Calculated properties

r2SCAN+rVV10 with HSE06 band edges run on sodium yttrium sulfide (10-14)/strontium titanate (100) interface finished: Ev(NaYS2) - Ev(SrTiO3) = 1.67 eV, Ec(NaYS2) - Ec(SrTiO3) = 1.52 eV
r2SCAN+rVV10 with HSE06 band edges run on I41/a SrWO4(001) on F-43m GaAs(100) finished: Ev(SrWO4) - Ev(GaAs) = -4.41 eV, Ec(SrWO4) - Ec(GaAs) = 0.231 eV